{"compound": "MnB4", "space_group": "Pnnm", "system": "(010) surface, 8.0 Å film", "method": "LDA", "total magnetic moment per atom [Bohr magnetons per atom]": 0.00}